Computed values

| Crystal | Case | Theory | Remark | Result |
|---|---|---|---|---|
| a free-standing (100) film of 12 cation layers cut from polar orthorhombic (Pmn21) HfO2 | indexed on a 3.4 × 5.1 × 3.8 Å cell, bare | one-shot HSE06 on r²SCAN+rVV10 orbitals and geometries | not checked against measurements; the k-mesh can miss a band edge | ionisation energy (mean of both faces) 6.38 eV; EA (average of both surfaces) 1.65 eV; computed Eg (counting any surface states) 4.73 eV |
| a free-standing (001) film of 6 cation layers cut from monoclinic (P21/c) Hf0.5Zr0.5O2 | Hf and Zr in alternate planes, with 1 × (O replaced by 2 Cl) on each face per 27 Å² cell | r²SCAN+rVV10 | the same calculation in HSE06 missed its lab check; the k-mesh can miss a band edge | E_vac − E_VBM(bulk) on the side with the higher vacuum level 8.60 eV; IE from the bulk valence band edge (lower-E_vac face) 8.19 eV |